Calculated properties

1. hexagonal Ca3SeC3 in P-6m2, biaxial ε∥ = +1%, (0001) plane: HSE06 hybrid DFT strain along the (0001) plane normal -0.276 %